{"formula": "LaAl2In3Te6", "sg": "Cm", "xc": "PET-OMat-S (machine-learned potential)", "shear modulus (VRH average) [GPa]": 12.14, "Hill-averaged Young's modulus [GPa]": 31.85, "highest zone-center phonon frequency of the computed cell [cm⁻¹]": 237.8, "mixing energy relative to LaInTe2 and AlInTe2 in the R3m structure [meV per atom]": 45.20, "Voigt-Reuss-Hill Poisson ratio ν_VRH": 0.312, "aggregate compressional wave velocity VP [km/s]": 2.817}
{"formula": "Cd4Al2PNO4", "sg": "Cm, No. 8", "xc": "MACE-MPA-0 (machine-learned potential)", "shear modulus (VRH average) [GPa]": 28.26, "Hill-averaged Young's modulus [GPa]": 77.77, "highest zone-center phonon frequency of the computed cell [cm⁻¹]": 702.9, "mixing energy relative to Cd2AlNO2 and Cd2AlPO2 in the Cmc21 structure [meV per atom]": 18.46, "Voigt-Reuss-Hill Poisson ratio ν_VRH": 0.376, "aggregate compressional wave velocity VP [km/s]": 5.129}
{"formula": "ZrVNb2N4", "sg": "Pmm2, No. 25", "xc": "MACE-MPA-0 (machine-learned potential)", "shear modulus (VRH average) [GPa]": 135.9, "Hill-averaged Young's modulus [GPa]": 346.5, "Voigt-Reuss-Hill Poisson ratio ν_VRH": 0.275, "aggregate compressional wave velocity VP [km/s]": 7.669, "speed of sound (shear waves, polycrystal) [km/s]": 4.272, "Debye temperature from elastic wave velocities [K]": 642.6}
{"formula": "WRh4Al3", "sg": "P4/mmm, No. 123", "xc": "PET-OMat-S (machine-learned potential)", "shear modulus (VRH average) [GPa]": 121.1, "Hill-averaged Young's modulus [GPa]": 306.1, "elastic stiffness coefficient c11 [GPa]": 392.3, "elastic stiffness coefficient c12 [GPa]": 109.8, "elastic stiffness coefficient c13 [GPa]": 156.4, "elastic stiffness coefficient c33 [GPa]": 318.0}
{"formula": "Sc5In", "sg": "P-62m", "xc": "PET-OMat-S (machine-learned potential)", "shear modulus (VRH average) [GPa]": 25.08, "Hill-averaged Young's modulus [GPa]": 65.39, "elastic stiffness coefficient c11 [GPa]": 80.54, "elastic stiffness coefficient c12 [GPa]": 43.25, "elastic stiffness coefficient c13 [GPa]": 38.74, "elastic stiffness coefficient c33 [GPa]": 98.32}
{"formula": "FeCo4", "sg": "R-3m, No. 166", "xc": "PET-OMat-S (machine-learned potential)", "shear modulus (VRH average) [GPa]": 62.50, "Hill-averaged Young's modulus [GPa]": 166.8, "elastic stiffness coefficient c11 [GPa]": 297.6, "elastic stiffness coefficient c12 [GPa]": 123.4, "elastic stiffness coefficient c13 [GPa]": 86.32, "elastic stiffness coefficient c33 [GPa]": 324.9}
{"formula": "Cd3Zn2STe4", "sg": "Imm2", "xc": "PET-OMAD-S (machine-learned potential)", "shear modulus (VRH average) [GPa]": 16.96, "Hill-averaged Young's modulus [GPa]": 45.33, "Voigt-Reuss-Hill Poisson ratio ν_VRH": 0.336, "aggregate compressional wave velocity VP [km/s]": 3.485, "speed of sound (shear waves, polycrystal) [km/s]": 1.732, "Debye temperature from elastic wave velocities [K]": 186.9}
{"formula": "SrCa2Zn2P4", "sg": "C2/m, No. 12", "xc": "GGA-PBEsol", "shear modulus (VRH average) [GPa]": 40.45, "Hill-averaged Young's modulus [GPa]": 99.99, "highest zone-center phonon frequency of the computed cell [cm⁻¹]": 441.0, "mixing energy relative to Sr3Zn2P4 and Ca3Zn2P4 in the C2/m structure [meV per atom]": 22.74, "Voigt-Reuss-Hill Poisson ratio ν_VRH": 0.236, "aggregate compressional wave velocity VP [km/s]": 5.556}
{"formula": "Mg3GeTe4", "sg": "I-42m, No. 121", "xc": "SevenNet-0 (machine-learned potential)", "shear modulus (VRH average) [GPa]": 8.07, "Hill-averaged Young's modulus [GPa]": 22.61, "elastic stiffness coefficient c11 [GPa]": 47.02, "elastic stiffness coefficient c12 [GPa]": 32.96, "elastic stiffness coefficient c13 [GPa]": 33.33, "elastic stiffness coefficient c33 [GPa]": 47.49}
{"formula": "4H-SiC", "sg": "P6_3mc, No. 186", "case": "at a pressure of 2.5 GPa", "xc": "r²SCAN", "shear modulus (VRH average) [GPa]": 206.0, "Hill-averaged Young's modulus [GPa]": 479.3, "elastic stiffness coefficient c11 [GPa]": 541.5, "elastic stiffness coefficient c12 [GPa]": 117.6, "elastic stiffness coefficient c13 [GPa]": 55.78, "experiment": "SiC (4H, P63mc) at ambient pressure: C13 = 52 GPa (300 K); SiC (hexagonal (4H, 6H), P63mc) at ambient pressure: C11 = 502 GPa (single crystal, one value given for both 4H and 6H), C12 = 95 GPa (single crystal, one value given for both 4H and 6H); SiC (mixed 4H and 6H, P63mc) at ambient pressure: Young's modulus = 440 GPa (ceramic, 1 wt% C added, 0.22 wt% O in powder, mainly 6H); SiC (phase not stated) at ambient pressure: shear modulus = 169 GPa (296 K, listed among synthetic fibers)"}
{"formula": "CdGdPtGe2", "sg": "I-4m2, No. 119", "xc": "SevenNet-l3i5 (machine-learned potential)", "shear modulus (VRH average) [GPa]": 16.16, "Hill-averaged Young's modulus [GPa]": 45.92, "elastic stiffness coefficient c11 [GPa]": 105.9, "elastic stiffness coefficient c12 [GPa]": 87.40, "elastic stiffness coefficient c13 [GPa]": 86.22, "elastic stiffness coefficient c33 [GPa]": 141.6}
{"formula": "SrCuSbF", "sg": "P4/nmm, No. 129", "xc": "PET-MAD-S 1.6 (machine-learned potential)", "shear modulus (VRH average) [GPa]": 25.19, "Hill-averaged Young's modulus [GPa]": 65.77, "elastic stiffness coefficient c11 [GPa]": 83.82, "elastic stiffness coefficient c12 [GPa]": 47.72, "elastic stiffness coefficient c13 [GPa]": 45.60, "elastic stiffness coefficient c33 [GPa]": 66.67}